Calculated properties

DFT (PBEsol) run on In5GaN6 in P31m, trigonal finished: average volume per atom = 14.7 Å³/atom
r2SCAN meta-GGA run on Ag2GeS2Te in Imm2 finished: calculated minimum vertical band gap = 0.407 eV
DFT (PBEsol) run on LiZrRhSn in F-43m, cubic finished: average volume per atom = 16.4 Å³/atom
DFT-LDA run on Ti2W in P-3m1, trigonal finished: average volume per atom = 15.4 Å³/atom